{"formula": "vanadium mononitride", "sg": "P-6m2", "case": "potassium diffusion via vacancies, on V's site, paired with a vacancy of V, rich limits set by the pure elements or spontaneous vacancies, ignoring other compounds", "xc": "optB86b-vdW on r²SCAN geometries", "remark": "the same calculation in r2SCAN missed its lab check; a structure wasn't relaxed in its final electronic state; diffusion in real samples may be far faster", "activation energy of diffusion with equilibrium vacancies (V-rich) [eV]": 6.47, "activation energy of diffusion with equilibrium vacancies (N-rich) [eV]": 3.73}
{"formula": "Nb4N3", "sg": "I4/mmm", "case": "Pt migration by the interstitial mechanism", "xc": "DFT (r2SCAN)", "remark": "not checked against measurements", "migration barrier (within the (001) plane) [eV]": 3.31, "upper bound on the migration barrier (in all three dimensions) [eV]": 3.96, "solution energy at the highest saddle (against bulk Pt) [eV]": 7.20}
{"formula": "hafnium zirconate", "sg": "Pc", "case": "complex formed by a gallium substitutional on hafnium and a lanthanum substitutional on hafnium (Ga(Hf)–La(Hf)), polar orthorhombic phase, Hf and Zr in alternate (001) planes, charge -1, spin 1/2, about C1 symmetry, nucleus: O with 1 Ga at 1.93 Å, 1 O at 2.09 Å, 1 Zr at 2.13 Å and 1 La at 2.44 Å, 2.09 Å from the atom with the most spin", "xc": "hybrid DFT (HSE06)", "remark": "this charge is never the stable one", "principal ¹⁷O hyperfine value (smallest in size) [MHz]": -3.66, "principal ¹⁷O hyperfine value (middle in size) [MHz]": -4.14, "principal ¹⁷O hyperfine value (largest in size) [MHz]": -218, "core-polarization part of the isotropic ¹⁷O hyperfine coupling [MHz]": 61.6}
{"formula": "rock-salt magnesia", "case": "complex formed by a nitrogen substitutional on oxygen and a titanium substitutional on magnesium (N(O)–Ti(Mg)), charge +1, C4v symmetry, local vibrational mode: the only one, mainly a stretch of Ti-N", "xc": "DFT (r2SCAN)", "remark": "its lab check passed, but had no case like this", "isotope shift of the harmonic wavenumber (¹⁵N in place of ¹⁴N at the defect's N) [cm-1]": -20.5, "isotope shift of the harmonic wavenumber (⁴⁶Ti in place of ⁴⁸Ti at a Ti 1.81 Å from the defect's N) [cm-1]": 2.5}
{"formula": "amorphous In-Ga-Zn oxide (In:Ga:Zn = 2:1:1)", "case": "O atom (neighbours In at 2.10 Å (which has 6 O), Zn at 2.11 Å (4 O), In at 2.13 Å (6 O), In at 2.15 Å (5 O)), defect-free, quenched sample 7, 1 eV broadening, energy scale calibrated to ZnO's measured peak", "xc": "r²SCAN with a full core hole", "remark": "not checked against measurements; a learned potential made the glass", "peak cross-section of the O K-edge absorption (1st of 2 peaks) [Mb]": 0.87, "peak cross-section of the O K-edge absorption (2nd of 2 peaks) [Mb]": 0.91}
{"formula": "reaction Al(MeCp)(CH3)2* → Al(CH3)2* + (MeCp)* on Al-terminated D023-ZrAl3(110)", "xc": "r²SCAN+rVV10//rev-vdW-DF2", "remark": "this method puts whole depositions too far uphill", "reaction energy (each species adsorbed separately) [eV]": -0.17}
{"formula": "nitrogen-doped CdTe (F-43m) with a dopant concentration of 9.0×10²⁰ atoms/cm³ (6.25% of the tellurium replaced)", "case": "periodic array of neutral dopants, at the undoped r2SCAN+rVV10 lattice, no spin-orbit coupling", "xc": "DFT (r2SCAN)", "remark": "not checked against measurements", "Fermi level below the valence band edge (undoped host with as many holes in rigid bands) [eV]": 0.198, "density of states at the Fermi level (undoped host with as many holes in rigid bands) [per eV per cm³]": 7.1e+21}
{"formula": "amorphous In-Zn mixed oxide with a molar In-to-Zn ratio of 1:2", "case": "O atom (neighbours Zn at 1.96 Å (which has 4 O), Zn at 2.09 Å (4 O), Zn at 2.10 Å (4 O), In at 2.21 Å (5 O); 3.03 Å from the defect) at an O vacancy (charge +2; the missing O was bonded to 4 Zn; nearest metals Zn at 2.0 Å, Zn at 2.4 Å, Zn at 2.8 Å, Zn at 2.8 Å and Zn at 3.1 Å)", "xc": "HSE06 on r²SCAN geometries", "remark": "such values missed their lab check; a learned potential made the glass; includes a lasting rearrangement of the glass", "quadrupole coupling C_Q of ¹⁷O [MHz]": 2.96, "field-gradient asymmetry η": 0.40}
{"formula": "MgO2Zn", "sg": "Pmc21", "case": "erbium substitutional on magnesium (Er(Mg)), an ordered alloy", "xc": "DD-RSH-CAM", "remark": "a further charge may be stable; this method missed its lab check", "highest stable charge [e]": 1, "lowest stable charge [e]": 0.00}
{"formula": "otherwise H-covered Si(110)", "case": "band of the Si-H stretch of SiH bonded to three Si (one mode per cell) beside the reacting site before the step H2O(g) → OH* + H* (at two bonded surface atoms (bare Si and bare Si)), 1.3 nm² cell", "xc": "r²SCAN+rVV10", "remark": "not checked against measurements", "infrared intensity (per cell, field normal to the surface) [km/mol]": 10}
{"formula": "BiSbTe3", "sg": "P2/m", "case": "niobium substitutional on bismuth (Nb(Bi)), an ordered alloy", "xc": "r²SCAN+rVV10", "remark": "the spin is unsure", "local moment on the Nb atom (charge -1, in its PAW sphere) [μB]": 1.76}
{"formula": "the gas-phase reaction AlH2(CF3) → AlH(CF3) + H", "xc": "a collision-limit estimate on r²SCAN-D4//PBE0-D3(BJ)", "remark": "not checked against measurements", "log10 of an upper bound on the high-pressure rate constant in s⁻¹ (200 °C)": -20.3}
{"formula": "non-crystalline InGaZnO4", "case": "reaction Zn-O + NH3 → Zn-NH2 + H-O of one molecule with one Zn-O bond, at one 1.95 Å bond picked for a low transition state and for a low product, with the attacked Zn bonded to 4 O, and the leaving O to 2 Zn, 1 Ga and 1 In at angles of 90°, 104° and 157° to the bond", "xc": "PBE0-D3(BJ) on r²SCAN+rVV10 geometries", "remark": "not checked against measurements; a learned potential made the glass; other bonds change too; the search is unsure in glasses with a metal", "energy of the molecule beside the bond before it reacts (relative to the free gas and the empty glass) [eV]": -0.86}
{"formula": "pristine GaN (10-10) facet", "case": "surface Ga atom (bonded to 3 N, and to C of the adsorbate; 0.1 Å above the adsorbate-free surface's top heavy atom) beside intact adsorbed Pt(MeCp)Me3, coverage 1.01 per nm²", "xc": "PBEsol ΔSCF on r²SCAN+rVV10 geometries", "remark": "its lab check passed, but had no case like this; partly dissociated, with a bond stretched by over 18%; at best metastable, as a reacted form is lower", "core-level Ga 2p3/2 binding-energy shift (relative to the substrate's own line) [eV]": -0.18}
{"formula": "α-quartz SiO2(0001) with a bare, siloxane-reconstructed surface", "case": "etch step (*O)2SiF2 + HF(g) + NH3(g) → (*O)SiF3 + *OH + NH3(g) (HF breaking the Si-O back bond, with NH3 as the proton's relay; once the site has reacted with 2 HF), 1.44 nm² cell", "xc": "r²SCAN+rVV10", "remark": "this method missed its lab check on barriers; a barrierless path may exist; a higher saddle may lie on the way; the saddle covers only a later part of the step", "activation barrier (from the start of the path) [eV]": 0.32, "transition-state energy (relative to the separated reactants) [eV]": -1.16}
{"formula": "0.25 ML O(fcc)/Ir(111)-(2×2)", "case": "C atom (in C2H7NSi; bonded to 3 H and N; one of 2 alike) of reacted SiH3(NMe2) (split into C2H7NSi (on Ir and O), H (on Ir) and OH (with O from the slab, with no bond to the surface)), coverage 0.98 per nm²", "xc": "r²SCAN ΔSCF on r²SCAN+rVV10 geometries", "remark": "its lab check passed, but had no case like this; other products may be lower", "core-level C 1s binding energy (from the Fermi level, calibrated to one measured line) [eV]": 284.88}
{"formula": "amorphous In-Zn mixed oxide with a molar In-to-Zn ratio of 5:1", "case": "O atom (bonded to 3 In and 1 Zn; 3.85 Å from the defect) at interstitial H (charge -1; as H on metal; nearest metals In at 1.8 Å, In at 2.3 Å, In at 2.5 Å, In at 3.1 Å and In at 3.1 Å)", "xc": "DFT (r2SCAN)", "remark": "not checked against measurements; a learned potential made the glass; usually not the lowest form at this charge; includes a lasting rearrangement of the glass; without the cell's charged background, about 0.2 eV higher per unit of positive charge; with the core hole its sign may differ", "initial-state O 1s binding-energy shift (relative to its element's mean in the defect-free film) [eV]": 0.69, "initial-state O 1s binding-energy shift (relative to the same atom without the defect) [eV]": 0.16}
{"formula": "reaction CoCl2* → CoCl* + Cl* on Si-terminated CoSi2(111) precovered with 9.0 Cl per nm²", "case": "1.12 nm² cell", "xc": "rev-vdW-DF2", "remark": "the saddle has no imaginary mode on a rigid slab; the surface itself rearranges; the layer rearranges into a higher form than its reference, and a lower one may exist; may include a further rebuilding of the surface; the saddle is mainly another motion than the bond's breaking", "Co-Cl distance in the transition state (breaking bond) [Å]": 2.44, "net Bader charge on the adsorbate in the transition state [e]": -0.87, "zero-point correction to the forward barrier [eV]": -0.01}
{"formula": "a-In–Ga–Zn–O with cation ratio In:Ga:Zn = 1:1:2", "case": "O atom (neighbours Ga at 1.86 Å (which has 4 O), In at 2.07 Å (6 O), In at 2.09 Å (5 O)), defect-free, quenched sample 8, 1 eV broadening, energy scale calibrated to ZnO's measured peak", "xc": "r²SCAN with half a core hole", "remark": "not checked against measurements; a learned potential made the glass", "peak cross-section of the O K-edge absorption (1st of 3 peaks) [Mb]": 1.22, "peak cross-section of the O K-edge absorption (2nd of 3 peaks) [Mb]": 0.88, "peak cross-section of the O K-edge absorption (3rd of 3 peaks) [Mb]": 0.79}
{"formula": "interstitial C near the interface of nitrided SiO2 on 4H-SiC(11-20)", "case": "0.1 Å into the amorphous SiO2 from interface 2, bonded to 1 H + 1 N + 1 Si at charge +2, bonded to 1 O + 2 Si at charge -2", "xc": "TASK", "remark": "one site in one model; includes a wider rearrangement of the stack; its rebonding leaves an atom further out short of a bond; the defect moves or rebonds away from this site; not converged with the cell's size; the same calculation in HSE06 missed its lab check", "effective correlation energy U (charge -1) [eV]": -0.50}
{"formula": "Hf transport along the coincidence interface of Rh(111) with α-Al2O3(0001), Al-terminated", "case": "matched at 3:1 surface cells, rotated by 30°, Al2O3 strained by -2.2% and -2.2%", "xc": "DFT (PBEsol)", "remark": "the same calculation in r2SCAN missed its lab check; an idealized interface; the cell's two interfaces act on each other across the thin layer", "segregation energy from its most stable site in bulk Rh (negative if bound) [eV]": -1.14}
{"formula": "fluorinated wurtzite ZnO(10-10) slab, 11.9 F per nm²", "case": "In atom (in C2H6In; bonded to 2 C, and to O and F of the surface) of reacted InMe3 (split into C2H6In (on F and O) and CH3 (on Zn)), coverage 0.75 per nm²", "xc": "r²SCAN ΔSCF on r²SCAN+rVV10 geometries", "remark": "its lab check passed, but had no case like this; the surface is metastable, as it has a lower form; its calibration, in a metal, may not carry over; other products may be lower", "core-level In 3d5/2 binding energy (from the vacuum level of the adsorbate-free surface, calibrated to one measured line) [eV]": 451.31}
{"formula": "baddeleyite-type hafnium dioxide", "case": "complex formed by a lutetium substitutional on hafnium and a tantalum substitutional on hafnium (Lu(Hf)–Ta(Hf)), charge -1, spin 1/2, about C1 symmetry, nucleus: Ta with 7 O at 2.00 to 2.24 Å, part of the defect and with the most spin", "xc": "PBEsol on HSE06 geometries", "remark": "transition-metal guests' couplings missed their lab check; much of the isotropic part may be the PAW potential's error; the PAW potential made test molecules' isotropic parts too large; the orbital term is left out, and may be large; the isotropic part lacks core polarization", "isotropic ¹⁸¹Ta hyperfine coupling a [MHz]": -266}
{"formula": "hydrogen-passivated germanium (110) surface outside the reaction site", "case": "reaction Si2Cl6(g) → Si2Cl5* + Cl* (dissociative adsorption) at two bonded surface atoms (bare Ge and bare Ge), 1.36 nm² cell", "xc": "r²SCAN+rVV10", "remark": "this method missed its lab check on barriers", "activation barrier (from the adsorbed state) [eV]": 0.51, "transition-state energy (relative to the separated reactants) [eV]": 0.06, "reverse barrier [eV]": 1.51, "overall barrier (largest rise from any state to a later one) [eV]": 0.51}
{"formula": "N-for-O substitution with extra F near the interface of a-SiO2 capping a-InGaZnO4 (model 2)", "case": "1.5 Å into the amorphous InGaZnO4 from interface 1", "xc": "HISS", "remark": "one site in one model; a metastable level in HSE06; the glass itself may hold the carrier; the defect moves or rebonds away from this site; includes a wider rearrangement of the stack; an unsure charge correction; its depth differs with its charge; the same calculation in HSE06 missed its lab check", "transition level above valence band of amorphous InGaZnO4 (+3/+2) [eV]": 3.16}
{"formula": "non-crystalline HfSiO4", "case": "reaction Hf-O + CH3OH → Hf-OCH3 + H-O of one molecule with one Hf-O bond, at one 1.98 Å bond picked for a low transition state, with the attacked Hf bonded to 6 O, and the leaving O to 1 Si and 1 Hf at an angle of 142° to the bond, at the transition state", "xc": "r²SCAN+rVV10", "remark": "a learned potential made the glass; other bonds change too; the attacked bond doesn't fully break; a higher saddle may lie on the way", "Bader charge of the attacked Hf [e]": 2.67, "Bader charge of the leaving O [e]": -1.48, "Bader charge of the molecule's O [e]": -1.23, "Bader charge of the transferred H [e]": 0.63}
{"formula": "Er-substituted polar orthorhombic HfO2 with Er on 6.25% of cation sites and 1.56% of the O sites vacant to compensate it", "case": "(111) film at 0% biaxial strain, one quasi-random Hf30Er2O63 cell, uniform polarization reversal through the tetragonal structure", "xc": "DFT (r2SCAN)", "remark": "the same calculation in r2SCAN+rVV10 missed its lab check; real films switch at far lower fields", "intrinsic coercive field from the path's steepest slope (forward) [MV/cm]": 14.7, "intrinsic coercive field from the path's steepest slope (backward) [MV/cm]": 13.4}
{"formula": "reaction Ru(C6H6)(chd)* → Ru(chd)* + C6H6* on Ru(10-15) precovered with 11.8 H per nm²", "case": "1.69 nm² cell, chd: 1,3-cyclohexadiene", "xc": "harmonic transition-state theory on rev-vdW-DF2", "remark": "this method missed its lab check on clean surfaces' barriers; an adsorbate's ring lies on the surface, and has nearly left its metal; may be too fast, as any rise to the separated fragments isn't counted", "log10 of the forward rate constant in s⁻¹ (200 °C)": 9.2, "log10 of the forward rate constant in s⁻¹ (300 °C)": 10.0, "log10 of the forward rate constant in s⁻¹ (400 °C)": 10.5}
{"formula": "amorphous In-Ga-Zn oxide (In:Ga:Zn = 10:1:1)", "case": "In atom (bonded to 4 O; to 5 O without the defect; 2.43 Å from the defect) at an O vacancy (charge 0; the missing O was bonded to 4 In; nearest metals In at 1.8 Å, In at 2.0 Å, In at 2.4 Å, In at 2.7 Å and In at 3.9 Å)", "xc": "DFT (r2SCAN)", "remark": "such values missed their lab check, which had only other elements; a learned potential made the glass", "quadrupole coupling C_Q of ¹¹⁵In [MHz]": -256, "field-gradient asymmetry η": 0.45}
{"formula": "non-crystalline HfAl2O5", "case": "reaction Al-O + H2 → Al-H + H-O of one molecule with one Al-O bond, at one 1.8 Å bond picked for a low transition state, with the attacked Al bonded to 4 O, and the leaving O to 3 Al at angles of 120° and 131° to the bond, at the transition state", "xc": "r²SCAN+rVV10", "remark": "a learned potential made the glass; other bonds change too", "distance from the attacked Al to the leaving O [Å]": 3.10, "distance from the attacked Al to the molecule's attacking H [Å]": 1.77, "distance from the molecule's attacking H to the transferred H [Å]": 0.87, "distance from the leaving O to the transferred H [Å]": 1.39}
{"formula": "reactant complex of the gas-phase ligand exchange MoO2F2 + Al(N(CH3)2)3 → MoO2(N(CH3)2)F + Al(N(CH3)2)2F", "case": "singlet", "xc": "ωB97M-V//ωB97X-D3(BJ)", "remark": "not checked against measurements", "enthalpy at 298 K relative to the separated reactants [kJ/mol]": -154.2}
{"formula": "(100)-oriented Si0.5Ge0.5 with a bare surface (tilted dimers, p(2×2) superstructure)", "case": "surface Si atom (bonded to 3 Ge, and to O of the adsorbate; 1.6 Å below the adsorbate-free surface's top heavy atom) beside adsorbed atomic O, coverage 0.82 per nm²", "xc": "r²SCAN+rVV10", "remark": "one random arrangement of the alloy; a bond of the surface opens", "shortest bond length Si-Ge [Å]": 2.39, "longest bond length Si-Ge [Å]": 2.42, "bond length Si-O (to the adsorbate) [Å]": 1.68}